We ran optB86b-vdW on r²SCAN geometries on Ge migration by the vacancy mechanism in TiTaN2 [I41/amd] (an ordered alloy, on N's site, paired with a vacancy of N) (remark: not checked against measurements; activation energies built on it missed their lab check) and found that its migration energy in the (001) plane is 2.80 eV, its upper-bound activation energy for migration in three dimensions is 2.80 eV and its energy of the highest solute–vacancy exchange transition state above the lowest-energy solute–vacancy pair is 2.89 eV.
We ran DFT (r2SCAN) on Va$_{\mathrm{Si}}$-mediated P$_{\mathrm{Si}}$ diffusion in zinc-blende silicon carbide (path: the lowest for long-range travel, charge 0) (remark: not checked against measurements) and found that its migration energy ΔE$_{m}$ is 4.48 eV.